DFT results

compound & symmetry & case & method & remark & result \\
\hline
Y4P3Se & I4/mmm & - & BLYP & - & electronic density of states near the Fermi level (within about 0.4 eV) 0.238 states/eV per atom \\
AgAl7 & Fm-3m & - & rVV10 & - & electronic density of states near the Fermi level (within about 0.4 eV) 0.381 states/eV per atom \\
SrLaCu2As2 & P-3m1 & neutral Xe interstitial, 24-atom cell & r²SCAN+SOC & - & electronic density of states near the Fermi level (within about 0.4 eV) 0.344 states/eV per atom \\
MgIrAgIn & F-43m & Ag-site Cu, 1 in 8 & HSE06 hybrid DFT & - & electronic density of states near the Fermi level (within about 0.4 eV) 0.329 states/eV per atom \\
Sc6C2PSe3 & P-1 & - & r2SCAN meta-GGA & - & electronic density of states near the Fermi level (within about 0.4 eV) 0.229 states/eV per atom \\
V3S4 & P6_3/m & - & DFT (PBEsol) & - & electronic density of states near the Fermi level (within about 0.4 eV) 0.565 states/eV per atom \\
MnRuFeAl & R3m & neutral vacancy on the Fe sublattice, 32-atom cell & SCAN+rVV10 & doubtful & electronic density of states near the Fermi level (within about 0.4 eV) 0.618 states/eV per atom; spin polarization ratio near the Fermi energy -5.42 %; net spin magnetic moment per cell 1.151 Bohr magnetons; maximum atom-resolved spin moment 3.062 Bohr magnetons \\
CoAl6Si2 & P-62m & - & TASK & - & electronic density of states near the Fermi level (within about 0.4 eV) 0.192 states/eV per atom \\
Ba3AgSb2O9 & P-3m1 & - & r2SCAN meta-GGA & doubtful: a missing or small moment may come from starting with too little spin, or none & electronic density of states near the Fermi level (within about 0.4 eV) 0.207 states/eV per atom \\
NbCrCo & Amm2 & neutral antisite Nb on the Co sublattice (next to 4 Co, 2 Cr and 6 Nb), 36-atom cell & r²SCAN+rVV10 & - & electronic density of states near the Fermi level (within about 0.4 eV) 1.124 states/eV per atom \\
IrPd7 & Fm-3m & - & MS-B86bl & - & electronic density of states near the Fermi level (within about 0.4 eV) 1.539 states/eV per atom \\
Hf4RuRh3 & I4/mmm & Hf-site Nb, 1 in 16 & r2SCAN meta-GGA & - & electronic density of states near the Fermi level (within about 0.4 eV) 0.767 states/eV per atom \\
Y3MnAl3Ge2 & P-62m & - & DFT-LDA & - & electronic density of states near the Fermi level (within about 0.4 eV) 0.536 states/eV per atom; spin polarization ratio near the Fermi energy -47.88 %; maximum atom-resolved spin moment 1.542 Bohr magnetons; E_MAE (easy axis > 0) -0.029 meV atom⁻¹; magnetocrystalline anisotropy constant K (K > 0 for an easy axis) -0.251 MJ/m³; mL (most magnetic element) 0.041 Bohr magnetons \\
Sc4CN & C2/m & - & r2SCAN meta-GGA & - & electronic density of states near the Fermi level (within about 0.4 eV) 0.582 states/eV per atom \\
VCr2CoRh4 & I4/mmm & - & DFT (PBEsol) & doubtful & electronic density of states near the Fermi level (within about 0.4 eV) 1.146 states/eV per atom; spin polarization ratio near the Fermi energy 18.22 %; maximum atom-resolved spin moment 1.418 Bohr magnetons; VCr2Rh5–VCr2Co5 mixing energy (I4/mmm endmembers as reference) 16.38 meV atom⁻¹ \\
Nb4InGaB2 & P-6m2 & In-site Ge, 1 in 4 & DFT (PBEsol) & - & electronic density of states near the Fermi level (within about 0.4 eV) 0.327 states/eV per atom \\